Crystal & Space group & Method & Remark & Energy of mixing from As2Te3 and P2Te3 in the R-3m structure [meV/atom] \\
\hline
AsP3Te6 & Cm & PBEsol+D3(BJ) & doubtful: it includes the strain energy of another functional's geometry & 21.83 \\